Computed values

[r2SCAN] Y7Ru6Sn23 in P-3m1: electrons per atom (filled shells, Sn 5p) = 2.5, band centre from the Fermi level (filled shells, Sn 5p) = -2.69 eV
[r2SCAN] Zn15V in P-6m2, No. 187: electrons per atom (filled shells, V 3d) = 4.4, band centre from the Fermi level (filled shells, V 3d) = -1.41 eV, electrons per atom (filled shells, Zn 3d) = 10, band centre from the Fermi level (filled shells, Zn 3d) = -8.00 eV
[r2SCAN] Rb2Zr(PO4)2 in P-3: electrons per atom (filled shells, O 2p) = 5.0, band centre from the valence band top (filled shells, O 2p) = -2.37 eV
[r²SCAN+rVV10] ThAg2BaI8 in P-1, No. 2: electrons per atom (filled shells, Ag 4d) = 9.9, band centre from the valence band top (filled shells, Ag 4d) = -2.74 eV, electrons per atom (filled shells, Ba 5p) = 6.0, band centre from the valence band top (filled shells, Ba 5p) = -12.96 eV, electrons per atom (filled shells, Th 6d) = 2.3, electrons per atom (filled shells, Th 5f) = 0.6
[r2SCAN] NiMgAs in Pnma, No. 62: electrons per atom (filled shells, Ni 3d) = 9.0, band centre from the Fermi level (filled shells, Ni 3d) = -2.08 eV, electrons per atom (filled shells, As 4s) = 1.7, band centre from the Fermi level (filled shells, As 4s) = -12.20 eV, electrons per atom (filled shells, As 4p) = 4.4, band centre from the Fermi level (filled shells, As 4p) = -4.45 eV
[r2SCAN] AlZn3La in Cmme, No. 67: electrons per atom (filled shells, Al 3p) = 2.9, band centre from the Fermi level (filled shells, Al 3p) = -2.67 eV
[r2SCAN] ZnRh6Mg5 in Immm, No. 71: electrons per atom (filled shells, Rh 4d) = 8.8, band centre from the Fermi level (filled shells, Rh 4d) = -1.76 eV, electrons per atom (filled shells, Zn 3d) = 10, band centre from the Fermi level (filled shells, Zn 3d) = -6.57 eV
[r²SCAN+U] TiCr2CoO6 in R3, No. 146: electrons per atom (filled shells, O 2p) = 5.0, band centre from the valence band top (filled shells, O 2p) = -3.65 eV
[r2SCAN] Al5Ni2La in Immm, No. 71: electrons per atom (filled shells, Al 3p) = 2.2, band centre from the Fermi level (filled shells, Al 3p) = -3.50 eV
[r²SCAN+U+rVV10] V3Br7Cl in P3m1, No. 156: electrons per atom (filled shells, V 3d) = 3.5, band centre from the Fermi level (filled shells, V 3d) = -2.16 eV, electrons per atom (filled shells, Br 4p) = 5.4, band centre from the Fermi level (filled shells, Br 4p) = -3.22 eV, electrons per atom (filled shells, Cl 3p) = 5.5, band centre from the Fermi level (filled shells, Cl 3p) = -4.54 eV
[r2SCAN] Rh4La3As4 in Immm, No. 71: electrons per atom (filled shells, La 5d) = 2.1, band centre from the Fermi level (filled shells, La 5d) = -2.80 eV, electrons per atom (filled shells, La 4f) = 0.2, band centre from the Fermi level (filled shells, La 4f) = -1.88 eV, electrons per atom (filled shells, Rh 4d) = 8.3, band centre from the Fermi level (filled shells, Rh 4d) = -2.70 eV
[r²SCAN+rVV10] Cd2SrCs2Te4 in C2/m, No. 12: electrons per atom (filled shells, Te 5p) = 5.2, band centre from the valence band top (filled shells, Te 5p) = -1.45 eV